Calculations on theta-tantalum(III) nitride with vdW-DF yield a wavenumber of the lowest-lying optical phonon at the Brillouin zone centre (negative if imaginary) of 501.6 cm-1. With GFN1-xTB (tight binding), we obtain for hexagonal close-packed palladium (+2% isotropic strain within the (10$\bar{1}$0) plane) a wavenumber of the lowest-lying optical phonon at the Brillouin zone centre (negative if imaginary) of 50.67 cm-1. Calculations on A15 V$_{3}$As (+0.5% isotropic strain within the (110) plane) with PBE yield a wavenumber of the lowest-lying optical phonon at the Brillouin zone centre (negative if imaginary) of 142.5 cm-1. Calculations on CaIn$_{2}$Te$_{4}$ in I$\bar{4}$, no. 82 with AM05 yield a wavenumber of the lowest-lying optical phonon at the Brillouin zone centre (negative if imaginary) of 50.04 cm-1. Calculations on EuGe2-type CaSi2 in P-3m1 (-2.25% biaxial strain in the (11-20) plane, other dimensions held) with PBEsol yield a wavenumber of the lowest-lying optical phonon at the Brillouin zone centre (negative if imaginary) of 199.2 cm-1. With PW91, we obtain for ordered Si$_{0.5}$Ge$_{0.5}$ in Pmna, no. 53 a wavenumber of the lowest-lying optical phonon at the Brillouin zone centre (negative if imaginary) of 72.07 cm-1. Calculations on a freestanding sheet of tungsten(IV) sulfide (strained -1% along both in-plane axes) with PBEsol yield a wavenumber of the lowest-lying optical phonon at the Brillouin zone centre (negative if imaginary) of 299.2 cm-1. With PBEsol+D3(BJ), we obtain for HgCd$_{2}$SeTe$_{2}$ in I$\bar{4}$m2, no. 119 (in the HgZn$_{2}$SeTe$_{2}$ lattice) a wavenumber of the lowest-lying optical phonon at the Brillouin zone centre (negative if imaginary) of -27.37 cm-1. With PBEsol, we obtain for GeSb$_{2}$SeTe$_{3}$ in Imm2, no. 44 a wavenumber of the lowest-lying optical phonon at the Brillouin zone centre (negative if imaginary) of -80.89 cm-1. With PBEsol, we obtain for aluminum monophosphide in P6$_{3}$mc, no. 186 (in the AlAs lattice) a wavenumber of the lowest-lying optical phonon at the Brillouin zone centre (negative if imaginary) of 113.6 cm-1 and an average high-frequency dielectric constant of 8.649. Experimentally, unstrained AlP (F-43m) has an electronic permittivity of 7.54. With MACE-MPA-0 (machine-learned potential), we obtain for RbScFeN2 in P-4m2 (remark: not the ground state) a wavenumber of the lowest-lying optical phonon at the Brillouin zone centre (negative if imaginary) of 39.23 cm-1. With CHGNet 0.3.0 (machine-learned potential), we obtain for K$_{2}$WOF$_{4}$ in Cmcm, no. 63 a wavenumber of the lowest-lying optical phonon at the Brillouin zone centre (negative if imaginary) of -56.99 cm-1.